Computed values

HfO8Si3 in P2/m, #10 was studied in GGA-PBE, where its shear modulus (Hill average) equals 157.6 GPa, its Young's modulus (Hill average) equals 391.3 GPa, its Poisson's ratio (Hill average) equals 0.241, its longitudinal speed of sound in a polycrystal equals 8.860 km/s and its transverse speed of sound in a polycrystal equals 5.173 km/s. Al3Cu5 in P-6m2, #187 was studied in SevenNet-l3i5 (machine-learned potential), where its shear modulus (Hill average) equals 25.12 GPa, its Young's modulus (Hill average) equals 70.43 GPa, its elastic constant C11 equals 176.5 GPa, its elastic constant C12 equals 120.5 GPa, its elastic constant C13 equals 67.41 GPa and its elastic constant C33 equals 214.4 GPa. Within PET-MAD-S 1.6+D3(BJ) (machine-learned potential), AlAs7Ga3In3 in R3m, #160 is found to have a shear modulus (Hill average) of 32.52 GPa, a Young's modulus (Hill average) of 82.98 GPa, an elastic constant C11 of 109.1 GPa, an elastic constant C12 of 39.48 GPa, an elastic constant C13 of 33.51 GPa and an elastic constant C33 of 124.7 GPa. Experimentally, ZnSe (F-43m) has a shear modulus of 29.1 GPa and a Young's modulus of 71 GPa (Kodak Irtran 4). Within r2SCAN+D3(BJ), wurtzite ZnSe in P63mc is found to have a shear modulus (Hill average) of 30.27 GPa, a Young's modulus (Hill average) of 79.11 GPa, an elastic constant C11 of 111.0 GPa, an elastic constant C12 of 52.20 GPa and an elastic constant C13 of 38.63 GPa. Nb3W in P2/m, #10 was studied in PET-OMat-S (machine-learned potential), where its shear modulus (Hill average) equals 24.04 GPa, its Young's modulus (Hill average) equals 69.29 GPa, its Poisson's ratio (Hill average) equals 0.441, its longitudinal speed of sound in a polycrystal equals 4.584 km/s, its transverse speed of sound in a polycrystal equals 1.486 km/s and its elastic Debye temperature equals 193.5 K. AlInPSb in Pmm2, #25 was studied in GGA-PBEsol, where its shear modulus (Hill average) equals 29.36 GPa, its Young's modulus (Hill average) equals 75.66 GPa, its Poisson's ratio (Hill average) equals 0.289, its Vickers hardness (empirical estimate) equals 4.433 GPa and its longitudinal speed of sound in a polycrystal equals 4.669 km/s. Within GGA-PBEsol, Ge2Si in Cmcm, #63 is found to have a shear modulus (Hill average) of 50.02 GPa and a Young's modulus (Hill average) of 121.8 GPa. AgCo3W2 in R-3m, #166 was studied in EAM (force field), where its shear modulus (Hill average) equals 79.24 GPa, its Young's modulus (Hill average) equals 212.5 GPa, its elastic constant C11 equals 342.1 GPa, its elastic constant C12 equals 168.1 GPa, its elastic constant C13 equals 161.4 GPa and its elastic constant C33 equals 339.3 GPa. Within PBE+SOC, rock-salt MgSe in Fm-3m is found to have a shear modulus (Hill average) of 41.65 GPa, a Young's modulus (Hill average) of 101.8 GPa, an elastic constant C11 of 115.1 GPa, an elastic constant C12 of 34.10 GPa and an elastic constant C44 of 42.45 GPa. Ti6NbN7 in R-3m was studied in PET-MAD-S 1.6 (machine-learned potential), where its shear modulus (Hill average) equals 145.4 GPa, its Young's modulus (Hill average) equals 366.8 GPa, its elastic constant C11 equals 436.0 GPa, its elastic constant C12 equals 138.7 GPa, its elastic constant C13 equals 188.8 GPa and its elastic constant C33 equals 400.1 GPa. Within PET-OMat-S+D3(BJ) (machine-learned potential), In3GaSe3S in P3m1 is found to have a shear modulus (Hill average) of 16.93 GPa, a Young's modulus (Hill average) of 43.03 GPa, an elastic constant C11 of 75.27 GPa, an elastic constant C12 of 27.11 GPa, an elastic constant C13 of 13.60 GPa and an elastic constant C33 of 40.69 GPa. TiMoN2 in P-3m1 was studied in MACE-MPA-0 (machine-learned potential), where its shear modulus (Hill average) equals 164.7 GPa, its Young's modulus (Hill average) equals 428.8 GPa, its elastic constant C11 equals 578.6 GPa, its elastic constant C12 equals 233.1 GPa, its elastic constant C13 equals 230.6 GPa and its elastic constant C33 equals 709.4 GPa.